| Formula | Case | Method | Remark | Result |
|---|---|---|---|---|
| Zn_Mo defect in a free-standing 2H-MoS2 monolayer | - | HSE | the spin is unsure; such sites, shapes and spins missed their lab check | total spin moment, charge state 0 2 μB; total spin moment, charge state -1 3 μB |
| SiOCH, modeled as methylated amorphous SiO2 with 2.8 Si-CH3 and 1.4 OH per nm² | reaction O-H* + Hf(MeCp)2Me2 → O-Hf(MeCp)2Me* + CH4 (Hf(MeCp)2Me2 = dimethylbis(methylcyclopentadienyl)hafnium), 1.45 nm² cell, gas at 10 Pa | transition-state theory on HSE06-D3(BJ)//r²SCAN+rVV10 | r2SCAN+rVV10 missed its lab check on sticking probabilities; one patch of a glass that a learned potential made; the slab may have a lower form | Arrhenius activation energy for reaction from the adsorbed state (250 °C) 0.42 eV; log10 of the forward rate constant from the adsorbed state (s⁻¹) at 250 °C 7.2; log10 k_r (reverse reaction, k_r in s⁻¹) at 250 °C -12.7; log10 of the reaction probability per surface collision at 250 °C -2.5 |